## clean Ir(111) surface, C atom (bonded to H and 2 C) of intact adsorbed HfCp(NMe2)3, coverage 0.98 per nm²
r2SCAN ΔSCF on r2SCAN+rVV10 geometries results
remark: its lab check passed, but had no case like this; partly dissociated, with a bond stretched by over 18%
binding energy of the C 1s photoemission line (zero at the Fermi level, calibrated using one measured line): 283.78 eV